Q: What does DFT-r2SCAN give for the (10-11) facet of CaLa2Cu6 (P6/mmm, no. 191)?
A: The E_surf is 1.06 J/m2.

Q: What does DFT-r2SCAN give for the (100) facet of Ag2HgSiS4 (Pna21, no. 33)?
A: The E_surf is 0.19 J/m2.